First-principles data

We ran scalar-relativistic Hartree-Fock on the Sc + Re system (two neutral atoms in free space) (most stable electronic state found within the spin-unrestricted approach) (remark: unlike r2SCAN's) and found that its net number of unpaired spins (0.3 Å apart) is 0.00, its net number of unpaired spins (1.4 Å apart) is 2, its net number of unpaired spins (1.5 Å apart) is 2, its net number of unpaired spins (1.8 Å apart) is 4 and its net number of unpaired spins (2 Å apart) is 4.
When the Sc + Nb system (two neutral atoms in free space) (most stable electronic state found within the spin-unrestricted approach) is calculated with scalar-relativistic MP2 (remark: unlike r2SCAN's), the net number of unpaired spins (1.8 Å apart) is 2.
When an isolated pair of neutral Na and Ir atoms (lowest electronic state found, spin-unrestricted) is calculated with scalar-relativistic MP2 (remark: unlike r2SCAN's), the net number of unpaired spins (0.7 Å apart) is 4, the net number of unpaired spins (0.8 Å apart) is 4 and the net number of unpaired spins (0.9 Å apart) is 2.
When an isolated pair of neutral He and B atoms (lowest electronic state found, spin-unrestricted) is calculated with scalar-relativistic MP2 (remark: unlike r2SCAN's), the net number of unpaired spins (0.3 Å apart) is 1.
When the K + La system (two neutral atoms in free space) (most stable electronic state found within the spin-unrestricted approach) is calculated with scalar-relativistic CCSD(T) (remark: unlike r2SCAN's), the net number of unpaired spins (1.4 Å apart) is 2 and the net number of unpaired spins (1.5 Å apart) is 2.
When the Lu + Tl system (two neutral atoms in free space) (most stable electronic state found within the spin-unrestricted approach) is calculated with scalar-relativistic r2SCAN, the net number of unpaired spins (1 Å apart) is 2, the net number of unpaired spins (1.1 Å apart) is 2, the net number of unpaired spins (1.2 Å apart) is 4, the net number of unpaired spins (1.3 Å apart) is 4, the net number of unpaired spins (1.4 Å apart) is 4 and the net number of unpaired spins (1.5 Å apart) is 4.
When the Be + Y system (two neutral atoms in free space) (most stable electronic state found within the spin-unrestricted approach) is calculated with scalar-relativistic PBE0 (remark: unlike r2SCAN's), the net number of unpaired spins (1.8 Å apart) is 3.
We ran scalar-relativistic r2SCAN on the Ti + Te system (two neutral atoms in free space) (most stable electronic state found within the spin-unrestricted approach) (remark: spin-contaminated, so the true ground state's may differ) and found that its net number of unpaired spins (0.4 Å apart) is 0.00.
When an isolated pair of neutral O and S atoms (lowest electronic state found, spin-unrestricted) is calculated with scalar-relativistic r2SCAN, the net number of unpaired spins (0.1 Å apart) is 2, the net number of unpaired spins (0.125 Å apart) is 0.00, the net number of unpaired spins (0.15 Å apart) is 0.00, the net number of unpaired spins (0.2 Å apart) is 0.00, the net number of unpaired spins (0.25 Å apart) is 0.00 and the net number of unpaired spins (0.3 Å apart) is 0.00.
When an isolated pair of neutral Br and Sb atoms (lowest electronic state found, spin-unrestricted) is calculated with scalar-relativistic CCSD(T) (remark: unlike r2SCAN's), the net number of unpaired spins (0.6 Å apart) is 2.
We ran scalar-relativistic r2SCAN on the Mn + La system (two neutral atoms in free space) (most stable electronic state found within the spin-unrestricted approach) and found that its net number of unpaired spins (0.9 Å apart) is 0.00, its net number of unpaired spins (1 Å apart) is 0.00, its net number of unpaired spins (1.1 Å apart) is 0.00, its net number of unpaired spins (1.2 Å apart) is 0.00, its net number of unpaired spins (1.3 Å apart) is 0.00 and its net number of unpaired spins (1.4 Å apart) is 0.00.
We ran scalar-relativistic r2SCAN on an isolated pair of neutral Rb and Tc atoms (lowest electronic state found, spin-unrestricted) and found that its net number of unpaired spins (1.5 Å apart) is 2, its net number of unpaired spins (2 Å apart) is 2, its net number of unpaired spins (2.2 Å apart) is 4, its net number of unpaired spins (2.4 Å apart) is 4, its net number of unpaired spins (2.6 Å apart) is 4 and its net number of unpaired spins (2.8 Å apart) is 4.